First-principles data

crystal  functional  shortest interatomic distance to Co at the equilibrium adsorption site (lowest in energy) [Å]  height above the topmost atom of the clean surface at the most stable adsorption site [Å]  Bader charge in the ground-state adsorption site [e]  unsigned Hirshfeld spin moment of the adatom in its ground-state adsorption site [μB]  E$_{hcp}$ − E$_{fcc}$ [eV]
a single Co adatom on Co(0001) under 1.5% of biaxial compression  RPBE  2.28  1.76  0.08  2.16  -0.088